r2SCAN+D3(BJ) gives a tellurium substitutional on selenium (TeSe) (site 4 of 4) in trigonal Ga3Se2S (P3m1) (site fraction 1/12) a unit-cell parameter a of 3.715 Å, a c lattice constant of 23.93 Å, a mean distance between the dopant and its 3 nearest neighbours of 2.606 Å and a volumetric strain based on volume per atom of 1.425 %.

DFT-PBEsol gives a neutral cobalt-on-iron antisite defect (CoFe) in monoclinic CoFeSb4 (P2/m) (24-atom supercell) a mean outward NN displacement Δr around the defect of 0.011 Å and a maximum host-atom displacement of 0.019 Å.

r2SCAN-L predicts that a tantalum substitutional on hafnium (TaHf) in tetragonal CuZr2Hf (P4/mmm) (site fraction 1/8) (remark: doubtful: it includes the strain energy of another functional's geometry) has an energy of substitution of 0.37 eV.

PET-MAD-S 1.6 (machine-learned potential) predicts that Fr5BrClI3 (Cm) has a formation energy of -1.88 eV atom⁻¹.

HISS gives the tetragonal AgMg3Ba4 (110) surface (P4/mmm) (d_slab = 14.8 Å) a calculated electronic band gap of 0.00 eV.

DFT-r2SCAN predicts that the (100) surface of Fe3Al2 (Fdd2) (8.6 Å film) (remark: doubtful: the cells may differ in a second way, such as a distortion that only some of them made, so their differences needn't come from the stated change) has an electronic density of states near the Fermi level (within about 0.2 eV) of 0.546 states/eV per atom, a spin polarization near EF of -40.55 % and a largest local spin magnetic moment μ_spin of 2.710 μ_B.

Measurements on CuWO4 (P-1) find a band gap of 2.3 eV. PBE0 predicts that triclinic CuWO4 (P-1) (remark: not the ground state; doubtful) has a calculated largest energy gap near the Fermi level of 3.698 eV.

OFR2 predicts that a neutral silicon-on-molybdenum antisite defect (SiMo) (6-fold site) in monoclinic Mo10Si5P (C2) (32-atom supercell) has an electronic density of states near the Fermi level (within about 0.4 eV) of 0.709 states/eV per atom.

GW (G0W0 from r2SCAN) predicts that an isolated sheet of monoclinic MoMgF6 (C2/m) (1L) (remark: doubtful: the run may have ended in a false, metastable or unconverged electronic or spin state) has a calculated electronic band gap of 4.76 eV.

SOGGA11 predicts that a gallium substitutional on zinc (GaZn) in trigonal ZnCaO2 (P3_121) (site fraction 1/9) (remark: doubtful: it includes the strain energy of another functional's geometry) has an energy of substitution of 0.58 eV.

DFT-HSE06 predicts that the rhombohedral NiPd2Ge4 (11-20) surface (R-3m) (d_slab = 3.9 Å) has an electronic density of states near the Fermi level (within about 0.2 eV) of 0.303 states/eV per atom.

DFT-r2SCAN predicts that the (110) surface of MnFe2Ni2 (P4/mmm) (6.9 Å film) has a total magnetic moment per atom of 2.28 Bohr magnetons per atom.

HSE12s predicts that a tellurium substitutional on bromine (TeBr) in a sheet of LuOBr (dopant: Te, 12.5%) has a calculated largest energy gap near the Fermi level of 2.499 eV and a calculated occupied-unoccupied gap of 0.000 eV.

DFT-PBEsol gives Au substituting for Hg (site 4 of 4) in Hg7STe6 (I-4m2) (1 in 14) (remark: doubtful) a total spin magnetic moment of the cell of 0.301 μ_B and a largest local spin magnetic moment μ_spin of 0.040 μ_B.

r2SCAN+rVV10 gives a neutral Cu-on-In antisite in CuInAl4O8 (F-43m) (56-atom cell) a total spin magnetic moment of the cell of 2 μ_B and a largest local spin magnetic moment μ_spin of 0.374 μ_B.

DFT-r2SCAN predicts that the orthorhombic Ti5Si (100) surface (Cmmm) (d_slab = 5.9 Å) has a calculated electronic band gap of 0.00 eV.

DFT-r2SCAN gives a lithium substitutional on magnesium (LiMg) in orthorhombic Co2RhMgC (Pmmm) (site fraction 1/6) a unit-cell parameter a of 3.789 Å, a length of lattice vector b of 3.791 Å, a c lattice constant of 4.014 Å, a mean distance between the dopant and its 12 nearest neighbours of 2.728 Å and a volumetric strain based on volume per atom of -0.944 %.

r2SCAN+D3(BJ)-ATM gives trigonal Al6AuAg5Sc6 (P3) an electronic density of states near the Fermi level (within about 0.4 eV) of 0.408 states/eV per atom and a mixing energy relative to ScAuAl and ScAgAl in the P-62c structure of -3.499 meV atom⁻¹.

DFT-r2SCAN predicts that Ti substituting for Si in Zr2Si (I4/mcm) (1 in 8) has an energy of substitution of 3.44 eV.

DFT-PBEsol gives the monoclinic Zn3CdTe4 (010) surface (Cm) (d_slab = 10.9 Å) an electron affinity χ of 3.59 eV.

DFT-r2SCAN gives a copper substitutional on iron (CuFe) in L21 FeCo2Si (site fraction 1/8) an electronic density of states near the Fermi level (within about 0.4 eV) of 0.233 states/eV per atom, a spin polarization near EF of 37.88 %, a total spin magnetic moment of the cell of 41 μ_B and a largest local spin magnetic moment μ_spin of 3.067 μ_B.

DFT-r2SCAN predicts that a neutral platinum-on-scandium antisite defect (PtSc) (4-fold site) in hexagonal PtSc6Se2 (P-62m) (27-atom host supercell, chemical potentials taken from the elemental phases) has a formation energy E_f of -1.01 eV.

Experimentally, undoped Mg2SiO4 (forsterite, Pnma) has a band gap of 8.4 eV (single crystal). r2SCAN+D3(BJ)-ATM predicts that a molybdenum substitutional on silicon (MoSi) in orthorhombic Mg2SiO4 (Cmc2_1) (site fraction 1/6) (remark: doubtful) has a calculated largest energy gap near the Fermi level of 1.404 eV.

Measurements on undoped Y2O3 (Ia-3) find a band gap of 5.6 eV (approximate value). DD-r2SCANH predicts that a scandium substitutional on yttrium (ScY) (site 1 of 3) in monoclinic Y2O3 (site fraction 1/18) has a calculated largest energy gap near the Fermi level of 6.713 eV and a calculated occupied-unoccupied gap of 6.713 eV.